DFT results

Crystal & Space group & Functional & Result \\
\hline
TaVC & P3m1 & r²SCAN & electronic DOS in a window of about ±0.2 eV centered on the Fermi energy 0.320 states/eV per atom; average v$_F$ 2.939 10⁵ m/s; Hill shear modulus 126.1 GPa; polycrystalline Young's modulus (Hill) 323.7 GPa; C11 470.1 GPa; C12 154.6 GPa \\
tetragonal Al$_2$CuNi & P4/mmm & LDA & C13 143.6 GPa; C33 197.6 GPa; C44 122.7 GPa; VRH Poisson's ratio 0.307; polycrystalline P-wave velocity 6.526 km/s; transverse sound velocity v$_t$ of the polycrystalline aggregate 3.443 km/s \\